Ni2MoSe5 (P-3m1)
functional: r²SCAN+rVV10
density: 6.75 g/cm³
energy above competing phases: 168 meV/atom
cohesive energy: 4.01 eV/atom
states at Fermi level: 0.44 per eV per atom

gallium hafnium nitride GaHf₃N₅ (Pm, #6)
functional: DFT (r2SCAN)
density: 9.75 g/cm³
energy above competing phases: 93 meV/atom
cohesive energy: 6.61 eV/atom

barium tantalum oxide Ba₂TaO₅ (Immm, #71)
functional: DFT (r2SCAN)
density: 5.50 g/cm³
energy above competing phases: 248 meV/atom
cohesive energy: 6.09 eV/atom
states at Fermi level: 0.32 per eV per atom

strontium cobalt nitride Sr₄CoN₃ (P2/m, #10)
functional: DFT (r2SCAN)
density: 4.02 g/cm³
energy above competing phases: 41 meV/atom
cohesive energy: 3.93 eV/atom
states at Fermi level: 0.25 per eV per atom